crystal	system	theory	remark	result
the gas-phase reaction BiH2I → BiH + HI	-	ωB97M-V	spin-contaminated	modulus of the imaginary harmonic frequency of the transition structure 460 cm^-1; internuclear distance of the partially broken Bi-H bond in the activated complex 2.163 Å; internuclear distance of the partially broken Bi-I bond in the activated complex 3.369 Å; length of the incipient I-H bond at the first-order saddle point 1.740 Å
gas-phase reaction BCl2(NHiPr) → BCl2(NH2) + propene	-	PBE0-D3(BJ)	-	modulus of the imaginary harmonic frequency of the transition structure 1646 cm^-1; internuclear distance of the partially broken C-H bond in the activated complex 1.260 Å; internuclear distance of the partially broken N-C bond in the activated complex 2.267 Å; length of the incipient N-H bond at the first-order saddle point 1.567 Å
gas-phase reaction Pt(MeCp)Me3 + H2 → Pt(MeCp)HMe2 + CH4	-	PBE0-D3(BJ)	-	modulus of the imaginary harmonic frequency of the transition structure 1182 cm^-1; transition-state H-H bond length (bond being broken) 1.236 Å; internuclear distance of the partially broken Pt-C bond in the activated complex 2.229 Å; length of the incipient C-H bond at the first-order saddle point 1.490 Å; length of the incipient Pt-H bond at the first-order saddle point 1.680 Å
the gas-phase reaction AlH2(NEtMe) → AlH3 + MeN=CHMe	-	PBE0-D3(BJ)	-	modulus of the imaginary harmonic frequency of the transition structure 527 cm^-1; internuclear distance of the partially broken C-H bond in the activated complex 1.823 Å; internuclear distance of the partially broken Al-N bond in the activated complex 1.983 Å; length of the incipient Al-H bond at the first-order saddle point 1.691 Å
gas-phase reaction Cu(iPr-amd) → Cu(CH3) + CH3CH(CH3)NC(CH3)NCHCH3	iPr-amd: N,N'-diisopropylacetamidinate	PBE0-D3(BJ)	-	ν‡ (magnitude of the imaginary frequency) 411 cm^-1; length of the breaking C-C bond at the TS 2.068 Å; copper-nitrogen distance in the activated complex (bond being broken) 2.649 Å; transition-state Cu–C distance for the bond being formed 1.94 Å
gas-phase reaction MoCl5 + SiH4 → MoHCl4 + SiH3Cl	-	PBE0-D3(BJ)	-	modulus of the imaginary harmonic frequency of the transition structure 180 cm^-1; internuclear distance of the partially broken Si-H bond in the activated complex 1.669 Å; internuclear distance of the partially broken Mo-Cl bond in the activated complex 2.480 Å; length of the incipient Mo-H bond at the first-order saddle point 1.782 Å; length of the incipient Cl-Si bond at the first-order saddle point 2.443 Å
the gas-phase reaction cyclo[CH(SiI3)CHCHCHCH] → cyclo[C(SiI2)CHCHCHCH] + HI	-	PBE0-D3(BJ)	-	ν‡ (magnitude of the imaginary frequency) 569 cm^-1; carbon-hydrogen distance in the activated complex (bond being broken) 1.752 Å; silicon-iodine distance in the activated complex (bond being broken) 3.144 Å; transition-state I–H distance for the bond being formed 1.773 Å
the gas-phase reaction Te(NiPr2)2 → Te(NHiPr)(NiPr2) + propene	-	PBE0-D3(BJ)	-	modulus of the imaginary harmonic frequency of the transition structure 1122 cm^-1; internuclear distance of the partially broken C-H bond in the activated complex 1.679 Å; internuclear distance of the partially broken N-C bond in the activated complex 1.565 Å; length of the incipient N-H bond at the first-order saddle point 1.148 Å
gas-phase reaction HfCpEt3 → HfCpHEt2 + C2H4	-	ωB97M-V	-	modulus of the imaginary harmonic frequency of the transition structure 210 cm^-1; internuclear distance of the partially broken C-H bond in the activated complex 1.902 Å; internuclear distance of the partially broken Hf-C bond in the activated complex 2.543 Å; length of the incipient Hf-H bond at the first-order saddle point 1.885 Å
the gas-phase reaction SiMe(OMe)3 + HF → SiF(OMe)3 + CH4	-	PBE0-D3(BJ)	-	modulus of the imaginary harmonic frequency of the transition structure 824 cm^-1; internuclear distance of the partially broken F-H bond in the activated complex 1.222 Å; internuclear distance of the partially broken Si-C bond in the activated complex 2.092 Å; length of the incipient C-H bond at the first-order saddle point 1.299 Å; length of the incipient Si-F bond at the first-order saddle point 2.001 Å
gas-phase reaction La(vinyl)3 → LaH(vinyl)2 + C2H2	-	PBE0-D3(BJ)	-	modulus of the imaginary harmonic frequency of the transition structure 335 cm^-1; internuclear distance of the partially broken C-H bond in the activated complex 2.187 Å; internuclear distance of the partially broken La-C bond in the activated complex 2.793 Å; length of the incipient La-H bond at the first-order saddle point 2.148 Å
the gas-phase reaction BiBr3 + H2O → BiBr2(OH) + HBr	-	ωB97M-V	-	modulus of the imaginary harmonic frequency of the transition structure 453 cm^-1; internuclear distance of the partially broken O-H bond in the activated complex 1.404 Å; internuclear distance of the partially broken Bi-Br bond in the activated complex 3.306 Å; length of the incipient Br-H bond at the first-order saddle point 1.561 Å; length of the incipient Bi-O bond at the first-order saddle point 2.117 Å
gas-phase reaction BiH2(NH2) → BiH + NH3	-	PBE0-D3(BJ)	-	modulus of the imaginary harmonic frequency of the transition structure 1542 cm^-1; internuclear distance of the partially broken Bi-H bond in the activated complex 1.860 Å; internuclear distance of the partially broken Bi-N bond in the activated complex 2.328 Å; length of the incipient N-H bond at the first-order saddle point 1.505 Å
the gas-phase reaction GaH2(OiPr) → GaH + iPrOH	-	PBE0-D3(BJ)	-	modulus of the imaginary harmonic frequency of the transition structure 1443 cm^-1; internuclear distance of the partially broken Ga-H bond in the activated complex 1.639 Å; internuclear distance of the partially broken Ga-O bond in the activated complex 1.976 Å; length of the incipient O-H bond at the first-order saddle point 1.397 Å
gas-phase reaction HiPr-amd → CH3CH(CH3)NHC(CH3)NH + CH3CHCH2	HiPr-amd: N,N'-diisopropylacetamidine	PBE0-D3(BJ)	-	ν‡ (magnitude of the imaginary frequency) 851 cm^-1; carbon-hydrogen distance in the activated complex (bond being broken) 1.767 Å; carbon-nitrogen distance in the activated complex (bond being broken) 1.518 Å; transition-state N–H distance for the bond being formed 1.115 Å
gas-phase reaction Hf(nBu)Cl3 → HfHCl3 + C4H8	C4H8: 1-butene	PBE0-D3(BJ)	-	modulus of the imaginary harmonic frequency of the transition structure 175 cm^-1; internuclear distance of the partially broken C-H bond in the activated complex 1.859 Å; internuclear distance of the partially broken Hf-C bond in the activated complex 2.470 Å; length of the incipient Hf-H bond at the first-order saddle point 1.841 Å
gas-phase reaction Ge(hmds)2 + H2O → Ge(hmds)(OH) + SiMe3(NHSiMe3)	hmds: bis(trimethylsilyl)amido	PBE0-D3(BJ)	-	modulus of the imaginary harmonic frequency of the transition structure 901 cm^-1; internuclear distance of the partially broken O-H bond in the activated complex 1.146 Å; internuclear distance of the partially broken Ge-N bond in the activated complex 2.164 Å; length of the incipient N-H bond at the first-order saddle point 1.377 Å; length of the incipient Ge-O bond at the first-order saddle point 2.067 Å
gas-phase reaction AlH2(vinyl) → AlH + C2H4	-	ωB97M-V	-	modulus of the imaginary harmonic frequency of the transition structure 1328 cm^-1; internuclear distance of the partially broken Al-H bond in the activated complex 1.621 Å; internuclear distance of the partially broken Al-C bond in the activated complex 2.074 Å; length of the incipient C-H bond at the first-order saddle point 1.623 Å
gas-phase reaction GeMe4 + HF → GeMe3F + CH4	-	PBE0-D3(BJ)	-	modulus of the imaginary harmonic frequency of the transition structure 855 cm^-1; internuclear distance of the partially broken F-H bond in the activated complex 1.271 Å; internuclear distance of the partially broken Ge-C bond in the activated complex 2.336 Å; length of the incipient C-H bond at the first-order saddle point 1.276 Å; length of the incipient Ge-F bond at the first-order saddle point 2.199 Å
the gas-phase reaction Ga(NEt2)3 + NH3 → Ga(NH2)(NEt2)2 + HNEt2	-	PBE0-D3(BJ)	-	modulus of the imaginary harmonic frequency of the transition structure 1334 cm^-1; internuclear distance of the partially broken N-H bond in the activated complex 1.268 Å; internuclear distance of the partially broken Ga-N bond in the activated complex 2.020 Å; length of the incipient N-H bond at the first-order saddle point 1.353 Å; length of the incipient Ga-N bond at the first-order saddle point 2.016 Å
gas-phase reaction SiMe3(NC4H8) + H2O → SiMe3(OH) + pyrrolidine	NC4H8: pyrrolidino	PBE0-D3(BJ)	-	modulus of the imaginary harmonic frequency of the transition structure 526 cm^-1; internuclear distance of the partially broken O-H bond in the activated complex 1.354 Å; internuclear distance of the partially broken Si-N bond in the activated complex 1.884 Å; length of the incipient N-H bond at the first-order saddle point 1.144 Å; length of the incipient Si-O bond at the first-order saddle point 2.194 Å
gas-phase reaction ZnCl(NEt2) → ZnHCl + EtN=CHMe	-	PBE0-D3(BJ)	-	modulus of the imaginary harmonic frequency of the transition structure 752 cm^-1; internuclear distance of the partially broken C-H bond in the activated complex 1.610 Å; internuclear distance of the partially broken Zn-N bond in the activated complex 1.998 Å; length of the incipient Zn-H bond at the first-order saddle point 1.692 Å
gas-phase reaction RuCpEt(CO)2 + H2 → RuCpH(CO)2 + C2H6	-	PBE0-D3(BJ)	-	modulus of the imaginary harmonic frequency of the transition structure 1029 cm^-1; transition-state H-H bond length (bond being broken) 1.125 Å; internuclear distance of the partially broken Ru-C bond in the activated complex 2.258 Å; length of the incipient C-H bond at the first-order saddle point 1.477 Å; length of the incipient Ru-H bond at the first-order saddle point 1.683 Å
gas-phase reaction Ta(NEtMe)5 + H2O → Ta(NEtMe)4(OH) + HNEtMe	-	PBE0-D3(BJ)	-	modulus of the imaginary harmonic frequency of the transition structure 637 cm^-1; internuclear distance of the partially broken O-H bond in the activated complex 1.115 Å; internuclear distance of the partially broken Ta-N bond in the activated complex 2.242 Å; length of the incipient N-H bond at the first-order saddle point 1.431 Å; length of the incipient Ta-O bond at the first-order saddle point 2.304 Å
gas-phase reaction Mn(iPr-amd)2 + NH3 → Mn(NH2)(iPr-amd) + HiPr-amd	iPr-amd: N,N'-diisopropylacetamidinato	PBE0-D3(BJ)	-	modulus of the imaginary harmonic frequency of the transition structure 1054 cm^-1; internuclear distance of the partially broken N-H bond in the activated complex 1.326 Å; internuclear distance of the partially broken Mn-N bond in the activated complex 3.062 Å; length of the incipient N-H bond at the first-order saddle point 1.260 Å; length of the incipient Mn-N bond at the first-order saddle point 2.073 Å
gas-phase reaction V(NtBu)(OiPr)3 → V(NtBu)(OH)(OiPr)2 + propene	-	PBE0-D3(BJ)	-	modulus of the imaginary harmonic frequency of the transition structure 1565 cm^-1; internuclear distance of the partially broken C-H bond in the activated complex 1.287 Å; internuclear distance of the partially broken O-C bond in the activated complex 2.085 Å; length of the incipient O-H bond at the first-order saddle point 1.380 Å
gas-phase reaction WCl5 + H2O → WCl4(OH) + HCl	-	PBE0-D3(BJ)	spin-orbit coupling is treated only roughly	modulus of the imaginary harmonic frequency of the transition structure 635 cm^-1; internuclear distance of the partially broken O-H bond in the activated complex 1.387 Å; internuclear distance of the partially broken W-Cl bond in the activated complex 2.694 Å; length of the incipient Cl-H bond at the first-order saddle point 1.426 Å; length of the incipient W-O bond at the first-order saddle point 1.993 Å